DFT results

r²SCAN gives an O atom (bonded to 2 In and 2 Ga; 2.96 Å from the defect) at interstitial H (charge -1; as a hydroxyl; nearest metals Ga at 2.5 Å, In at 2.7 Å, In at 3.0 Å, In at 3.0 Å and In at 3.3 Å) in amorphous InGaZnO_x (In/Ga/Zn molar ratio 3/1/1) (remark: not checked against measurements; a learned potential made the glass; it may ionize in a larger cell; metals trap two of the electrons, and in HSE06 such forms are almost never as stable as charge +1; includes a lasting rearrangement of the glass; without the cell's charged background, about 0.2 eV higher per unit of positive charge; with the core hole its sign may differ) an O 1s binding energy shift without final-state effects, relative to the O average in the defect-free film of 0.18 eV and an initial-state O 1s core-level binding energy shift relative to the same atom in the defect-free structure of 0.07 eV.
r²SCAN gives an O atom (bonded to 2 In and 1 Zn; to 1 In and 2 Zn without the defect; 1.62 Å from the defect) at interstitial H (charge -1; as a hydroxyl; nearest metals Zn at 2.4 Å, Zn at 2.7 Å, In at 2.7 Å, In at 2.7 Å and In at 2.8 Å) in amorphous InGaZnO_x (In/Ga/Zn molar ratio 1/3/6) (remark: not checked against measurements; a learned potential made the glass; metals trap two of the electrons, and in HSE06 such forms are almost never as stable as charge +1; includes a lasting rearrangement of the glass; without the cell's charged background, about 0.2 eV higher per unit of positive charge; with the core hole its sign may differ) an O 1s binding energy shift without final-state effects, relative to the O average in the defect-free film of -0.07 eV and an initial-state O 1s core-level binding energy shift relative to the same atom in the defect-free structure of 0.49 eV.
r²SCAN predicts that an O atom (bonded to 1 Ga and 2 Zn; to 1 In, 1 Ga and 1 Zn without the defect; 3.23 Å from the defect) at an O vacancy holding one H (charge -1; as H on metal; the missing O was bonded to 2 In and 2 Zn; nearest metals Zn at 1.7 Å, Zn at 1.9 Å, In at 2.7 Å, In at 2.7 Å and Ga at 3.2 Å) in melt-quenched amorphous InGaZnO4 (quench rate 270 K/ps) (remark: not checked against measurements; a learned potential made the glass; metals trap two of the electrons, and in HSE06 such forms are almost never as stable as charge +1; includes a lasting rearrangement of the glass; without the cell's charged background, about 0.2 eV higher per unit of positive charge; with the core hole its sign may differ) has an O 1s binding energy shift without final-state effects, relative to the O average in the defect-free film of -0.68 eV and an initial-state O 1s core-level binding energy shift relative to the same atom in the defect-free structure of -0.05 eV.
r²SCAN predicts that an O atom (neighbours Zn at 2.00 Å (which has 5 O), In at 2.10 Å (5 O), In at 2.23 Å (5 O), In at 2.26 Å (6 O); 2.58 Å from the defect) at an O vacancy holding two H (charge 0; as two H on metals; the missing O was bonded to 3 In; nearest metals In at 2.0 Å, In at 2.2 Å, In at 2.3 Å, Ga at 3.0 Å and Zn at 3.1 Å) in amorphous InGaZnO_x (In/Ga/Zn molar ratio 4/2/3) (remark: not checked against measurements; a learned potential made the glass; with the core hole its sign may differ) has an O 1s binding energy shift without final-state effects, relative to the O average in the defect-free film of -0.43 eV and an initial-state O 1s core-level binding energy shift relative to the same atom in the defect-free structure of -0.27 eV.